Simulation summary

| compound | symmetry | system | theory | E_f [eV] |
|---|---|---|---|---|
| Pt₅PdZn₂ | Pbam | neutral Pt vacancy (site 2 of 3), supercell size: 32 atoms, reference: pure elements | SevenNet-l3i5 (machine-learned potential) | 1.23 |